At the DFT (PBE) level, triclinic Ba₂PbAs₂O₈ (P1) (remark: doubtful: it includes the strain energy of another functional's geometry) shows a ΔE_mix vs. C2 Pb₃As₂O₈ and C2 Ba₃As₂O₈ of 0.957 meV/atom.